DFT results

Calculations on a neutral P-on-As antisite (site 4 of 4) in Al10Sb5PAs4 (P1) (40-atom cell, from the pure elements) with SevenNet-0 (machine-learned potential) yield a formation energy of -0.10 eV.